DFT results

Cu$_3$PS$_2$Se$_2$ (Pmn2$_1$) | DFT (PBEsol) | calculated widest gap near the Fermi level: 0.434 eV | calculated gap between filled and empty levels: 0.434 eV
GaAlTe2 (P-6m2), Si substituting for Ga, 1 in 8 | HSE06+D3(BJ) | calculated widest gap near the Fermi level: 0.747 eV | calculated gap between filled and empty levels: 0.000 eV
Cs$_2$BaCd$_2$Se$_4$ (C2/m), Cl on the Se site (3-fold site), 1-in-12 replacement | r2SCAN meta-GGA | calculated widest gap near the Fermi level: 0.771 eV | calculated gap between filled and empty levels: 0.339 eV
Ga$_4$GeSb$_2$Te (I$\bar{4}$2m), In on the Ga site, 1-in-16 replacement | r2SCAN meta-GGA | calculated widest gap near the Fermi level: 0.420 eV | calculated gap between filled and empty levels: 0.420 eV
Ta$_2$VO$_6$ (C2/m), S on the O site (next to 1 Ta), 1-in-24 replacement | r2SCAN meta-GGA | calculated widest gap near the Fermi level: 0.705 eV | calculated gap between filled and empty levels: 0.705 eV
In$_2$AlPSb$_2$ (Cm), neutral missing Sb atom (site 1 of 4), 36-atom host supercell | DFT-LDA | calculated widest gap near the Fermi level: 0.201 eV | calculated gap between filled and empty levels: 0.000 eV
KAu$_2$PSe$_4$ (I222), Sb on the P site, 1-in-4 replacement | PBE0+SOC | calculated widest gap near the Fermi level: 2.011 eV | calculated gap between filled and empty levels: 2.011 eV
ordered In$_{0.5}$Ga$_{0.5}$S$_{0.25}$Se$_{0.75}$ (P3m1), neutral missing Se atom (site 5 of 6), 48-atom host supercell | DFT-LDA | calculated widest gap near the Fermi level: 0.449 eV | calculated gap between filled and empty levels: 0.449 eV
Mg2Zn5CdSe8 (P-42m), middle pair | HSE06 hybrid DFT | calculated widest gap near the Fermi level: 2.469 eV | calculated gap between filled and empty levels: 2.469 eV | interaction energy of the pair (negative for attraction): -0.041 eV
Zn$_3$Si$_3$WO$_{12}$ (R3), Ga on the Zn site, 1-in-6 replacement | HSE06 hybrid DFT | calculated widest gap near the Fermi level: 3.281 eV | calculated gap between filled and empty levels: 1.563 eV | net spin moment of the cell: 1 μB | largest spin moment on one atom: 0.430 μB
In3GaSe3S, Sn substituting for Ga in a sheet, 1 in 4 | DFT (PBEsol) | calculated widest gap near the Fermi level: 1.247 eV | calculated gap between filled and empty levels: 0.000 eV
BaB$_6$ (Pm$\bar{3}$m), Sr on the Ba site, 1-in-4 replacement | B3LYP (remark: doubtful) | calculated widest gap near the Fermi level: 0.757 eV | calculated gap between filled and empty levels: 0.757 eV